DFT results

CoAsS4 (C2/m); MS-PBEl (remark: doubtful: it includes the strain energy of another functional's geometry); E$_{f}$: -0.18 eV atom⁻¹
Mo$_{4}$SSe$_{5}$Te$_{2}$ (Pm); DFT-LDA (remark: doubtful: it includes the strain energy of another functional's geometry); E$_{f}$: -0.64 eV atom⁻¹
NiZnP (I4/mmm); r2SCAN+rVV10; E$_{f}$: -0.36 eV atom⁻¹
Ta2VMo (Fm-3m); MACE-MPA-0 (machine-learned potential); E$_{f}$: -0.08 eV atom⁻¹
K$_{4}$NaCsI$_{6}$ (C2/m); DFT (PBEsol); E$_{f}$: -1.59 eV atom⁻¹
Ga$_{3}$AlAs$_{2}$Sb$_{2}$ (C2); HSE06 hybrid DFT; E$_{f}$: -0.36 eV atom⁻¹
Na$_{2}$Rb$_{2}$SeTe (P4mm); PET-OMAD-S (machine-learned potential); E$_{f}$: -1.03 eV atom⁻¹
Pd$_{3}$Pt$_{6}$ScY$_{2}$ (C2/m); r2SCAN+SOC; E$_{f}$: -0.99 eV atom⁻¹
LuLaO$_{3}$ (P-6m2); DFT-LDA (remark: doubtful: it includes the strain energy of another functional's geometry); E$_{f}$: -3.50 eV atom⁻¹
HgNa$_{2}$SiTe$_{4}$ (I-42m); HSE06 hybrid DFT; E$_{f}$: -0.49 eV atom⁻¹
TiWHf$_{2}$Si$_{4}$ (Pmm2); rVV10 (remark: doubtful: it includes the strain energy of another functional's geometry); E$_{f}$: -0.21 eV atom⁻¹
ordered AlAs$_{0.5}$Sb$_{0.5}$ (P-4m2); HSE06 hybrid DFT; E$_{f}$: -0.43 eV atom⁻¹
Ca3Zn5S7Se (P3m1); r2SCAN meta-GGA; E$_{f}$: -1.33 eV atom⁻¹
Cu2ZnSnS2Se2 (C2); HSE06 hybrid DFT; E$_{f}$: -0.56 eV atom⁻¹
Pb6HgSe3Te4 (R3m); HSE06 hybrid DFT; E$_{f}$: -0.33 eV atom⁻¹
Hg$_{4}$Mg$_{2}$Se$_{5}$S (Cm); PET-OMat-S (machine-learned potential); E$_{f}$: -0.54 eV atom⁻¹